| Compound | Symmetry | Theory | Calculated band gap [eV] |
|---|---|---|---|
| Y2Ge3N4 | I-4m2, #119 | r²SCAN | 0.0 |